When Ca3YTi4O12 (Pm, monoclinic) is calculated with r2SCAN, the magnetic moment is 0.05 Bohr magnetons per atom. We ran r2SCAN+rVV10 on SrFeP (P4/nmm, tetragonal) and found that its magnetic moment is 0.00 Bohr magnetons per atom. We ran r2SCAN on Cu3Mo2O9 (Pnma, orthorhombic) and found that its magnetic moment is 0.00 Bohr magnetons per atom. When AgNiF5 (C2/c, monoclinic) is calculated with r2SCAN+U, the magnetic moment is 0.00 Bohr magnetons per atom. We ran r2SCAN+U on Y3MoO6 (R-3) and found that its magnetic moment is 0.00 Bohr magnetons per atom. We ran r2SCAN+rVV10 on C14H10MnN6Ni (C2/m, monoclinic) and found that its magnetic moment is 0.00 Bohr magnetons per atom. We ran r2SCAN+U on Y3VO6 (R-3, rhombohedral) and found that its magnetic moment is 0.20 Bohr magnetons per atom. We ran r2SCAN on NiAs-type FeSb and found that its magnetic moment is 0.00 Bohr magnetons per atom. When Ag2RhCl6 (R-3, rhombohedral) is calculated with r2SCAN+rVV10, the magnetic moment is 0.11 Bohr magnetons per atom. When Mn3V(PO4)6 (R3, rhombohedral) is calculated with r2SCAN, the magnetic moment is 0.06 Bohr magnetons per atom. When Ni2SiO4 olivine is calculated with r2SCAN+U, the magnetic moment is 0.00 Bohr magnetons per atom. We ran r2SCAN+rVV10 on Cu(ClO4)2·8H2O (P2_1/c, monoclinic) and found that its magnetic moment is 0.03 Bohr magnetons per atom. When Ni2O(PO4) (I41/amd) is calculated with r2SCAN+U, the magnetic moment is 0.38 Bohr magnetons per atom. When ZnNi2O3(O2) (C2/m) is calculated with r2SCAN, the magnetic moment is 0.25 Bohr magnetons per atom. When CoCrCl6 (C2, monoclinic) is calculated with r2SCAN+U+rVV10, the magnetic moment is 0.38 Bohr magnetons per atom. When FeSbO2F2 (C2/c, monoclinic) is calculated with r2SCAN+U, the magnetic moment is 0.00 Bohr magnetons per atom.